Simulation summary

| Formula | Symmetry | Theory | Result | measured |
|---|---|---|---|---|
| Gd3MnCl | P3m1 | DFT-PBE | volumetric mass density 6.55 g/cm^3; E_hull (compound itself excluded from the hull) 29 meV atom⁻¹; cohesive energy Ec 3.88 eV/atom; density of states at the Fermi energy 0.99 per eV per atom | - |
| Li2BaZn2O4 | C2/m | DFT (r2SCAN) | volumetric mass density 5.31 g/cm^3; E_hull (compound itself excluded from the hull) 13 meV atom⁻¹; cohesive energy Ec 4.19 eV/atom | - |
| potassium hydrosulfide | P4/nmm | DFT (r2SCAN) | volumetric mass density 1.78 g/cm^3; E_hull (compound itself excluded from the hull) 42 meV atom⁻¹; cohesive energy Ec 2.92 eV/atom | KHS (R-3m): density = 1.69 g/cm³ |
| IrGe | Pnma | DFT (r2SCAN) | volumetric mass density 14.08 g/cm^3; E_hull (compound itself excluded from the hull) -15 meV atom⁻¹; cohesive energy Ec 5.84 eV/atom; density of states at the Fermi energy 0.51 per eV per atom | - |
| KLaCu2Sb2 | C2/m | DFT (r2SCAN) | volumetric mass density 5.78 g/cm^3; E_hull (compound itself excluded from the hull) 33 meV atom⁻¹; cohesive energy Ec 3.62 eV/atom; density of states at the Fermi energy 0.037 per eV per atom | - |
| Rb3MnO3 | C2/m | DFT (r2SCAN) | volumetric mass density 4.28 g/cm^3; E_hull (compound itself excluded from the hull) 37 meV atom⁻¹; cohesive energy Ec 3.62 eV/atom | - |
| Cl₆CuMnNa₂ | P2₁/c | r²SCAN+rVV10 | volumetric mass density 3.03 g/cm^3; cohesive energy Ec 3.36 eV/atom | - |
| BaLiRh | R3̄m | DFT (r2SCAN) | volumetric mass density 3.99 g/cm^3; cohesive energy Ec 3.06 eV/atom; density of states at the Fermi energy 0.92 per eV per atom | - |
| K2FeIO6 | P-3m1 | DFT (r2SCAN) | volumetric mass density 3.62 g/cm^3; E_hull (compound itself excluded from the hull) 135 meV atom⁻¹; cohesive energy Ec 3.59 eV/atom | - |
| Br₆K₂MnNa | P2₁/c | r²SCAN+U | volumetric mass density 3.44 g/cm^3; E_hull (compound itself excluded from the hull) 46 meV atom⁻¹ | - |
| CIY₂ | P3̄m1 | r²SCAN+rVV10 | volumetric mass density 5.17 g/cm^3; cohesive energy Ec 5.35 eV/atom; density of states at the Fermi energy 0.274 per eV per atom | - |
| BeCaCdP₂ | P2₁/m | DFT-PBE | volumetric mass density 3.83 g/cm^3; E_hull (compound itself excluded from the hull) 65 meV atom⁻¹; cohesive energy Ec 3.28 eV/atom | - |